At the r2SCAN meta-GGA level, cubic Ca3Cd8 (Im-3m) shows a heat of formation of -0.3 eV/atom. According to PW91, tetragonal SrPbHf2O6 (P4/mmm) has a heat of formation of -3.1 eV/atom.